Computed values

* stishovite (silica), (100) slab, film 6.3 angstroms in thickness: DFT (PBEsol) E_surf 1.3 J/m^2; vs experiment: SiO2 (amorphous): mean surface energy 0.259 J/m² (296 K, surface in air, HF solution calorimetry)